leucophanite (NaCaBeSi$_2$O$_6$F) was studied in r²SCAN, where its density equals 2.98 g/cm³, its energy above competing phases equals -19 meV/atom and its cohesive energy equals 6.00 eV/atom. When NaCaBeSi2O6F (P212121) is measured, the density is 2.96 g/cm³ (leucophane, single crystal). ordered Hf$_{0.5}$Zr$_{0.5}$ (P-6m2) was studied in r²SCAN, where its density equals 9.95 g/cm³, its energy above competing phases equals 10 meV/atom, its cohesive energy equals 6.04 eV/atom and its states at Fermi level equals 0.66 per eV per atom.